According to r²SCAN, an O vacancy holding one H in amorphous InGaZnO4 of low density (5.53 g/cm³) (charge +1, with H bonded to Ga at 1.60 Å, In at 2.15 Å, and 2.61 Å from the nearest O) (remark: a learned potential made the glass; this method's wavenumbers just missed their lab check) has a highest harmonic vibrational frequency of H of 1781 cm-1 and a QB(H) of -0.45 e.
According to r²SCAN, amorphous indium gallium zinc oxide (In:Ga:Zn = 10:1:1 in atomic ratio) with interstitial hydrogen (q = -1, H–In = 1.82 and 2.15 Å, nearest O at 2.75 Å from H) (remark: a learned potential made the glass; this method's wavenumbers just missed their lab check) has a highest harmonic vibrational frequency of H of 1492 cm-1 and a QB(H) of -0.46 e.
At the r²SCAN level, amorphous indium gallium zinc oxide (In:Ga:Zn = 1:1:2 in atomic ratio) with interstitial hydrogen (H bound to Zn/In at 1.72/1.94 Å, q = -1, no O closer to H than the one at 2.75 Å) (remark: a learned potential made the glass; this method's wavenumbers just missed their lab check) shows a highest harmonic vibrational frequency of H of 1457 cm-1 and a QB(H) of -0.45 e.
According to r²SCAN, interstitial H in amorphous Ga-Zn oxide (Ga:Zn = 2:1) (charge -1, with H bonded to Ga at 1.55 Å, and 2.68 Å from the nearest O) (remark: a learned potential made the glass; this method's wavenumbers just missed their lab check) has a highest harmonic vibrational frequency of H of 1935 cm-1 and a QB(H) of -0.38 e.
According to r²SCAN, an O vacancy holding one H in amorphous In-Ga oxide (In:Ga = 2:1) (charge +1, with H bonded to In at 1.89 Å, In at 2.02 Å, In at 2.18 Å, and 2.53 Å from the nearest O) (remark: a learned potential made the glass; this method's wavenumbers just missed their lab check) has a highest harmonic vibrational frequency of H of 1392 cm-1 and a QB(H) of -0.49 e.
At the r²SCAN level, amorphous indium gallium zinc oxide (In:Ga:Zn = 3:1:1 in atomic ratio) with interstitial hydrogen (q = -1, H–In = 1.86 and 1.93 Å, nearest O at 2.51 Å from H) (remark: a learned potential made the glass; this method's wavenumbers just missed their lab check) shows a highest harmonic vibrational frequency of H of 1442 cm-1 and a QB(H) of -0.43 e.
According to r²SCAN, interstitial H in amorphous In-Ga-Zn oxide (In:Ga:Zn = 4:2:3) (charge -1, with H bonded to Zn at 1.63 Å, In at 1.92 Å, In at 2.40 Å, and 2.30 Å from the nearest O) (remark: a learned potential made the glass; this method's wavenumbers just missed their lab check) has a highest harmonic vibrational frequency of H of 1655 cm-1 and a QB(H) of -0.45 e.
At the r²SCAN level, H interstitial in amorphous Ga-Zn-O (Ga:Zn = 5:1) (H bound to Zn/Ga at 1.68/1.73 Å, q = -1, no O closer to H than the one at 2.53 Å) (remark: a learned potential made the glass; this method's wavenumbers just missed their lab check) shows a highest harmonic vibrational frequency of H of 1464 cm-1 and a QB(H) of -0.46 e.
At the r²SCAN level, H interstitial in amorphous In-Ga-O (In:Ga = 1:1) (H bound to Ga/In at 1.74/1.91 Å, q = -1, no O closer to H than the one at 2.36 Å) (remark: a learned potential made the glass; this method's wavenumbers just missed their lab check) shows a highest harmonic vibrational frequency of H of 1377 cm-1 and a QB(H) of -0.43 e.
At the r²SCAN level, interstitial H in amorphous In-Ga-Zn oxide (In:Ga:Zn = 1:3:2) (charge -1, with H bonded to Zn at 1.78 Å, In at 1.91 Å, and 2.45 Å from the nearest O) (remark: a learned potential made the glass; this method's wavenumbers just missed their lab check) shows a highest harmonic vibrational frequency of H of 1348 cm-1 and a QB(H) of -0.47 e.
At the r²SCAN level, amorphous indium gallium zinc oxide (In:Ga:Zn = 5:1:6 in atomic ratio) with interstitial hydrogen (net charge -1, bond lengths: H-Zn 1.69/1.93 Å, H-In 2.27 Å, closest H-O contact: 2.54 Å) (remark: a learned potential made the glass; this method's wavenumbers just missed their lab check) shows a highest harmonic vibrational frequency of H of 1433 cm-1 and a QB(H) of -0.49 e.
According to r²SCAN, an O vacancy holding one H in amorphous In-Ga-Zn oxide (In:Ga:Zn = 1:3:6) (charge +1, with H bonded to Ga at 1.65 Å, Zn at 1.94 Å, and 2.65 Å from the nearest O) (remark: a learned potential made the glass; this method's wavenumbers just missed their lab check) has a highest harmonic vibrational frequency of H of 1574 cm-1 and a QB(H) of -0.46 e.